| compound | space group | system | method | remark | result | lab value |
|---|---|---|---|---|---|---|
| HfZrPtS6 | P3m1 | - | r2SCAN+D3(BJ) | - | electron effective mass 0.65 mₑ | - |
| monoclinic Ag4ScY | C2/m, No. 12 | +1% equibiaxial strain in (010) | SevenNet-0 (machine-learned potential) | without LO-TO splitting | maximum zone-center phonon frequency (no LO-TO splitting) 204 cm⁻¹ | - |
| chalcopyrite InCuSe2 | I-42d, No. 122 | uniaxial strain ∥ [110]: -1.6% | HSE06 hybrid DFT | - | calculated bandgap 0.7 eV | unstrained InCuSe2 (chalcopyrite, I-42d): band gap 1.02 eV |
| CsCl-type CuPd | - | biaxially strained by -1.5% in the (111) plane, cell otherwise fixed | r2SCAN meta-GGA | without LO-TO splitting | maximum zone-center phonon frequency (no LO-TO splitting) 233 cm⁻¹ | - |